{"formula": "AuMoTi2", "sg": "Fm-3m, no. 225", "case": "neutral gold-on-titanium antisite defect (AuTi), 32-atom cell, from the pure elements", "xc": "r²SCAN+SOC", "remark": "doubtful: it includes the strain energy of another functional's geometry", "formation enthalpy [eV]": 1.09}
{"formula": "Ga5Mg2", "sg": "I4/mmm, no. 139", "case": "neutral gallium vacancy defect (VGa) (8-fold site), 28-atom cell", "xc": "r²SCAN", "average outward displacement of the defect's nearest neighbors [Å]": -0.053, "maximum host-atom displacement [Å]": 0.194}
{"formula": "Ge2KRb3Zn2", "sg": "Pm, no. 6", "xc": "AM05", "computed maximum gap around the Fermi energy [eV]": 0.373, "computed E_LUMO − E_HOMO [eV]": 0.373}
{"formula": "AlIn2Ir2NiTi3", "case": "slab cut parallel to the (010) plane, about 13 Å thick (on the ordered crystal's own axes)", "xc": "GGA-PBEsol", "computed energy gap [eV]": 0.00}
{"formula": "Ba3Ge4Ir4", "sg": "I-42m, no. 121", "case": "ruthenium substitutional on iridium (RuIr), 1 in 12", "xc": "r²SCAN", "density of states within about 0.4 eV of the Fermi energy [states/eV per atom]": 0.538}
{"formula": "Hf3Ti2S10", "case": "P substituting for S (site 3 of 5) in a sheet, 1 in 20", "xc": "GGA-PBEsol", "remark": "doubtful", "WF [eV]": 6.13}
{"formula": "In2Al2PSb3", "sg": "Cm", "case": "(010) surface, 8.7 Å film", "xc": "BEEF-vdW", "remark": "doubtful: it includes the strain energy of another functional's geometry", "E_surf [J m⁻²]": 0.49}
{"formula": "ScIrGa2", "case": "(110) film, about 8 Å thick (on the ordered crystal's own axes)", "xc": "r²SCAN", "density of states within about 0.2 eV of the Fermi energy [states/eV per atom]": 0.560}
{"formula": "Bi5SbSe2Te7", "sg": "P1, no. 1", "case": "neutral bismuth self-interstitial (Bi(i)), 30-atom cell", "xc": "r²SCAN+D3(BJ)", "maximum host-atom displacement [Å]": 1.066}
{"formula": "gamma-indium(II) selenide", "sg": "R3m, no. 160", "case": "aluminum substitutional on indium (AlIn) (site 2 of 2), 25% Al", "observed": "undoped InSe (rhombohedral, R3m): band gap = 1.32 eV (indirect)", "xc": "r²SCAN+D3(BJ)", "computed maximum gap around the Fermi energy [eV]": 1.184, "computed E_LUMO − E_HOMO [eV]": 1.184}
{"formula": "Ga4In2S3Se2Te", "sg": "Cm, no. 8", "xc": "PET-OMat-S+D3(BJ) (machine-learned potential)", "cell volume per atom [Å³ per atom]": 25.4}
{"formula": "Mg2LaPrPt2In6", "sg": "Pmm2", "xc": "MACE-MPA-0 (machine-learned potential)", "isotropic shear modulus μ (Hill approximation) [GPa]": 28.11, "modulus of elasticity (Hill average) [GPa]": 74.09, "highest phonon frequency at q = 0 for the cell used in the calculation [cm^-1]": 316.4, "ΔE_mix vs. Pmma MgLaPtIn3 and Pmma MgPrPtIn3 [meV atom⁻¹]": 0.168, "ν_VRH": 0.318, "longitudinal wave velocity of the polycrystalline aggregate [km s⁻¹]": 3.569}
{"formula": "CdHg4Te8Zn3", "sg": "Cmm2, no. 35", "case": "bismuth substitutional on zinc (BiZn) (site 2 of 2), 1 in 6", "xc": "GGA-PBEsol", "computed E_LUMO − E_HOMO [eV]": 0.000}
{"formula": "Ca3Zn(100) surface", "sg": "Pnma, no. 62", "case": "3.9 Å film", "xc": "HSE06", "computed energy gap [eV]": 0.00}
{"formula": "Co2Pt4Ni3", "sg": "C2/m", "xc": "r²SCAN", "remark": "doubtful: it includes the strain energy of another functional's geometry", "formation enthalpy [eV per atom]": -0.12}
{"formula": "MoS2Se2W", "sg": "C2/m, no. 12", "case": "free-standing 2D crystal, 2 layers", "xc": "HSE06+D3", "E_vac − E_CBM [eV]": 4.17}